First-principles data

Q: What does DFT (LDA) give for a 5-layer stack of MoSe2 in AbA CaC AbA BcB CaC stacking (sites lettered from the bottom, anions in capitals) (remark: not checked against measurements)?
A: The van der Waals gap between the facing atomic planes of layers 1 and 2 from the bottom is 3.042 angstrom, the van der Waals gap between the facing atomic planes of layers 2 and 3 from the bottom is 3.049 angstrom, the van der Waals gap between the facing atomic planes of layers 3 and 4 from the bottom is 3.047 angstrom and the van der Waals gap between the facing atomic planes of layers 4 and 5 from the bottom is 3.039 angstrom.

Task: estimate the HSE06 on r²SCAN+rVV10 geometries result for Y-doped tetragonal (P42/nmc) HfO2 with Y on 6.25% of cation sites and compensating vacancies on 1.56% of O sites (coherent with the (111) plane of the polar phase at -1% biaxial strain, in its own most stable orientation, one SQS supercell (Hf30Y2O63)) (remark: not checked against measurements; the tetragonal cell is distorted, and is tetragonal only on average).
Answer: shift of the highest occupied level from its position in the polar Pca2_1 film, using anion alignment -0.09 eV and CBM relative to the polar Pca21 film's CBM, anion-aligned 1.17 eV